DFT results

Ni₄H₅ [R-3m, no. 166]
functional: PBEsol, at 300 K with vibrations
volume at 300 K with vibrations by PBEsol: 6.13 Å³ per atom

GeOsS [Pmn2₁, no. 31]
functional: r2SCAN
static dielectric constant: 26.8

SrCaBe₄Si₄ [P4/mmm, no. 123]
functional: r2SCAN
volume: 15.7 Å³ per atom

BaAcAgO₃ [Pmmn, no. 59]
functional: r2SCAN
calculated Kane energy of the transition across the least direct gap: 0.29 eV